crystal	space group	method	remark	energy of mixing from KAcCl4 and CsAcCl4 in the Fd-3m structure [meV/atom]
CsK3Ac4Cl16	R-3m	N12	doubtful: it includes the strain energy of another functional's geometry	-0.442